Calculated properties

| Crystal | Space group | Functional | Result |
|---|---|---|---|
| YbPd2SiP | I4mm, No. 107 | DFT-r2SCAN | ħω_p 4.07 eV; rms Fermi velocity ⟨v_F²⟩^(1/2) 4.15 ×10⁵ m/s; resistivity–mean free path product (ρλ) 12.8 ×10⁻¹⁶ Ω m²; minimum plasma frequency 3.68 eV; Drude plasma energy (maximum over directions) 4.76 eV; electrical resistivity times electron mean free path (ρ·λ) for transport along the best axis 9.47 ×10⁻¹⁶ Ω m² |
| Zr4AgZn | P4/mmm, No. 123 | DFT-r2SCAN | Zr 4d orbital occupancy per atom 3.2; occupied Zr 4d band center relative to the Fermi level -1.58 eV; Ag 4d orbital occupancy per atom 9.7; occupied Ag 4d band center relative to the Fermi level -5.44 eV; Zn 3d orbital occupancy per atom 9.9; occupied Zn 3d band center relative to the Fermi level -7.38 eV |
| C13H12AgN3S2 | P-1 | r2SCAN+rVV10 | mean atoms-in-molecules (AIM) basin volume for Ag 21.3 Å³; mean atoms-in-molecules (AIM) basin volume for C 9.9 Å³; mean atoms-in-molecules (AIM) basin volume for N 16.8 Å³; mean atoms-in-molecules (AIM) basin volume for H 6.1 Å³; mean atoms-in-molecules (AIM) basin volume for S 26.1 Å³ |
| Mn4InGaC2 | P-6m2, No. 187 | DFT-r2SCAN | magnitude of the Ga quadrupole coupling constant 41.4 MHz; highest ν_NQR(Ga) 20.7 MHz; main component Vzz of the EFG tensor at C 0.49 ×10²¹ V/m²; EFG asymmetry parameter η at the C site 0.00 |